## Au2InBi2 (P63mc), nonmagnetic calculation
r2SCAN results
formation energy: -0.07 eV per atom